* cubic Ac₃ThBi₄ (Pm3̄m, cubic): r2SCAN with the coupling to phonons r2SCAN Sommerfeld coefficient 6.99 mJ/(mol K²)
* trigonal Sc₃O₂N (P3̄m1, trigonal): r2SCAN with the coupling to phonons r2SCAN Sommerfeld coefficient 7.25 mJ/(mol K²)
* orthorhombic Ti₄N₃ (Cmmm, orthorhombic): r2SCAN with the coupling to phonons r2SCAN Sommerfeld coefficient 12.48 mJ/(mol K²)
* monoclinic TiNb₄MoSn₂ (Pm, monoclinic): r2SCAN with the coupling to phonons r2SCAN Sommerfeld coefficient 41.26 mJ/(mol K²)
* trigonal ZrNb₂C₃ (P3̄m1, trigonal): r2SCAN with the coupling to phonons r2SCAN Sommerfeld coefficient 6.63 mJ/(mol K²)
* rhombohedral Sc₃Zr₅N₈ (R3̄m, rhombohedral): r2SCAN with the coupling to phonons r2SCAN Sommerfeld coefficient 14.62 mJ/(mol K²)
* ScAl2 (P63/mmc): r2SCAN with the coupling to phonons r2SCAN Sommerfeld coefficient 4.79 mJ/(mol K²)
* orthorhombic ScZr₂N₃ (Immm, orthorhombic): r2SCAN with the coupling to phonons r2SCAN Sommerfeld coefficient 5.33 mJ/(mol K²)
* cubic PdSbAs (P2₁3, cubic): r2SCAN with the coupling to phonons r2SCAN Sommerfeld coefficient 2.31 mJ/(mol K²)
* tetragonal PrB₄ (P4/mbm, tetragonal): r2SCAN with the coupling to phonons r2SCAN Sommerfeld coefficient 1.29 mJ/(mol K²)
* Ca3YTe4 (P4/mmm): r2SCAN with the coupling to phonons r2SCAN Sommerfeld coefficient 5.95 mJ/(mol K²)
* TmTa5B12 (Pmmm): r2SCAN with the coupling to phonons r2SCAN Sommerfeld coefficient 18.72 mJ/(mol K²)